DFT results

Formula, Case, Theory, Remark, "lg(r_net / s⁻¹) per site, competing pathways excluded, T = 150 °C", "lg(r_net / s⁻¹) per site, competing pathways excluded, T = 250 °C", "lg(r_net / s⁻¹) per site, competing pathways excluded, T = 350 °C", "lg(r_net / s⁻¹) per site, competing pathways excluded, T = 450 °C"
clean Ru(0001), "reaction CHO2* + H2O → HCOOH + OH* at a full inhibitor layer of HCOOH (bound by HCOOH → CHO2* + ½ H2; 7.6 per nm²), 1.57 nm² periodic slab, gas held at 10 Pa", transition-state theory on optB88-vdW//r2SCAN+rVV10, r2SCAN+rVV10 missed its lab check on layers' densities and losses; other bonds change too, -11.7, -9.5, -7.9, -6.7